Simulation summary

formula & space group & theory & remark & ΔH$_{mix}$ relative to NiAl$_{3}$ (R$\bar{3}$m) and NiIn$_{3}$ (R$\bar{3}$m) [meV per atom] \\
\hline
Ni$_{2}$Al$_{3}$In$_{3}$ & P2/m, monoclinic & PBE & doubtful: the cell and its end members may not have kept one structure & 119.0 \\